Relaxed structures from a DFT study of Ca on Hf's site next to interstitial Cu in HfO2 (P21/c)

They can include metastable forms, forms that only their symmetry keeps from distorting, and reference structures, such as a clean host or a free molecule. Many lattices were held, and may come from another functional. Learned potentials proposed many of the starting structures, and made any amorphous part.

A supercell with the defect (1 Ca, 1 Cu, 47 Hf and 96 O atoms, charge -3), relaxed in r2SCAN:
145
Lattice="-4.2489 10.3633 -5.2169 4.2489 10.3633 5.2169 11.0918 -5.1816 -5.2374" pbc="T T T"
Hf 7.731 5.406 -8.947
O 6.136 6.556 -7.959
O 6.578 3.958 -7.84
O 6.675 9.043 -7.738
O 8.491 6.09 -7.103
O 8.496 0.76 -7.033
Cu 9.592 2.392 -6.998
O 3.351 6.049 -7.031
O 8.497 11.256 -7.047
Hf 5.073 4.972 -6.756
Hf 5.09 10.152 -6.755
Hf 7.322 7.543 -6.348
Hf 2.181 7.571 -6.315
Ca 7.123 2.438 -6.248
O 9.048 -1.779 -6.059
O 3.929 8.627 -6.055
O 3.891 3.433 -6.049
O -1.191 8.617 -6.039
O 9.03 8.657 -6.038
O 8.844 3.836 -5.716
O 10.847 -3.946 -5.356
O 0.65 6.432 -5.356
O 5.745 6.491 -5.373
O 10.856 11.624 -5.368
O 10.812 1.209 -5.329
O 10.866 6.419 -5.344
O 0.606 11.627 -5.317
O 5.722 11.631 -5.336
O 5.566 1.149 -5.215
O 1.148 9.12 -5.152
O 6.238 9.129 -5.13
O 6.039 4.036 -5.032
O 2.969 6.909 -4.437
O 8.066 6.873 -4.448
O 2.936 12.131 -4.399
O 8.041 12.071 -4.436
O -2.216 12.168 -4.406
O 8.065 1.689 -4.277
Hf 4.679 7.997 -4.162
Hf 9.774 7.971 -4.154
Hf 9.769 -2.37 -4.145
Hf 4.642 2.778 -4.112
Hf 9.695 2.859 -4.114
Hf -0.446 7.978 -4.063
Hf -0.468 13.174 -4.117
Hf 4.657 13.173 -4.124
Hf 9.775 13.173 -4.138
Hf 6.86 0.231 -3.699
Hf 11.976 0.23 -3.72
Hf 1.821 5.379 -3.745
Hf 6.867 5.397 -3.703
Hf 11.972 5.383 -3.731
Hf 1.766 10.588 -3.724
Hf 6.883 10.574 -3.703
Hf 11.976 10.58 -3.696
Hf 6.862 15.763 -3.699
O -1.552 9.677 -3.584
O 3.547 9.548 -3.477
O 8.588 -0.891 -3.42
O 3.488 4.284 -3.393
O 8.568 9.445 -3.42
O 8.514 14.631 -3.42
O 3.484 14.697 -3.421
O 8.521 4.281 -3.267
O 0.325 6.361 -2.788
O 10.329 11.622 -2.817
O 5.293 1.341 -2.668
O 10.427 1.335 -2.706
O 5.314 6.515 -2.743
O 10.405 6.5 -2.731
O 0.221 11.731 -2.721
O 5.32 11.701 -2.73
O 5.291 16.885 -2.733
O 0.912 9.094 -2.582
O 5.783 -1.34 -2.52
O 0.705 3.777 -2.525
O 5.796 3.847 -2.46
O 10.888 3.858 -2.497
O 5.806 9.019 -2.506
O 10.91 8.999 -2.516
O 0.681 14.227 -2.483
O 5.777 14.212 -2.498
O 2.49 0.844 -1.787
O 12.727 6.033 -1.828
O 2.537 6.063 -1.816
O 7.621 6.084 -1.786
O 7.609 11.21 -1.805
O 2.538 11.262 -1.823
O 2.497 16.402 -1.801
O 7.59 0.834 -1.75
Hf -0.86 4.894 -1.554
Hf -0.885 10.057 -1.595
Hf 4.222 -0.232 -1.505
Hf 4.214 4.971 -1.52
Hf 9.326 4.968 -1.496
Hf 4.211 10.135 -1.546
Hf 9.359 10.157 -1.528
Hf -0.883 15.338 -1.519
Hf 4.22 15.33 -1.519
Hf 1.337 2.361 -1.089
Hf 6.434 2.378 -1.074
Hf 11.545 2.371 -1.099
Hf 11.555 7.542 -1.105
Hf 1.24 7.576 -1.139
Hf 6.445 7.567 -1.09
Hf 1.317 12.718 -1.091
Hf 6.438 12.725 -1.098
Hf 1.339 17.925 -1.087
O 3.057 3.45 -0.816
O 8.15 3.471 -0.775
O 13.26 3.466 -0.814
O 3.04 8.648 -0.827
O 8.162 8.654 -0.8
O 3.046 13.818 -0.817
O 4.884 6.442 -0.121
O 9.98 6.449 -0.111
O 4.86 11.597 -0.129
O 0.255 3.912 0.103
O 5.352 3.931 0.133
O 10.47 3.929 0.107
O 0.289 9.078 0.133
O 5.359 9.101 0.103
O 10.514 9.076 0.091
O 0.248 14.284 0.119
O 5.358 14.272 0.09
O 0.257 19.454 0.077
O 2.06 6.891 0.773
O 7.185 6.917 0.816
O 12.305 6.883 0.79
O 2.088 12.05 0.793
O 7.125 12.106 0.826
O 2.071 17.25 0.805
Hf 3.763 7.978 1.052
Hf 8.913 8.004 1.076
Hf 3.802 13.144 1.068
Hf 6.006 5.405 1.521
Hf 5.997 10.562 1.517
O 2.621 4.337 1.801
O 2.603 9.47 1.804
O 7.727 9.502 1.8
O 2.618 14.626 1.779
O 4.436 6.519 2.48
O 4.424 11.659 2.487
O 4.925 9.016 2.701
Hf 3.359 10.13 3.685
